Q: What does r²SCAN+rVV10 give for the reaction O-SiH2(NHtBu)* + H2O2 → O-SiH(NHtBu)(OH)* + H2O (oxidant's insertion; following O-H* + SiH2(NHtBu)2 → O-SiH2(NHtBu)* + tBuNH2; the grafted Si is bonded to one O of the surface) on hydroxylated α-cristobalite SiO2(101) (single silanols, 4.9 OH/nm²) (in-plane supercell area of 1.63 nm²)?
A: The lower limit on ν_i of the TS imaginary mode is 489 cm⁻¹.

Task: estimate the r²SCAN+rVV10 result for the etch step (*Si)(*SiF)SiF2 + F2(g) → (*Si)SiF3 + *SiF2 (F2 breaking the Si-Si chain bond; once the site has reacted with 1 F2) on F-Si(110) surface with each top Si atom singly terminated (simulation cell of 1.25 nm²) (remark: so low a frequency is only rough).
Answer: lower limit on the imaginary-mode frequency ν_i at the saddle point 159 cm⁻¹